{"formula": "bare p(2×2) buckled-dimer (100) surface of silicon modified by adding 8.5 fluorine atoms per square nanometer", "case": "recoil ejection of SiF2 from the surface, entire SiF₂ fragment knocked perpendicularly away from the surface, initially held by 2 Si–Si bonds with its Si atom 1.49 Å lower than the highest atom, lateral cell area 1.18 nm², 0 K", "xc": "HSE06 on r2SCAN geometries", "remark": "the same calculation in r2SCAN missed its lab check on differences between elements' cohesive energies", "frozen-atom removal energy (to take neutral SiF2 far away with every atom frozen) [eV]": 3.33}
{"formula": "bare α-quartz SiO2(0001), closed by siloxane bridges", "case": "recoil ejection of O from the surface, kick 50° from the outward normal at a random open azimuth to the O atom, which has 2 O-Si bonds to the surface and is outermost, 1.44 nm² cell at 0 K", "xc": "RPBE on r2SCAN geometries", "remark": "not checked against measurements", "frozen-atom removal energy (to take neutral O far away with every atom frozen) [eV]": 8.29}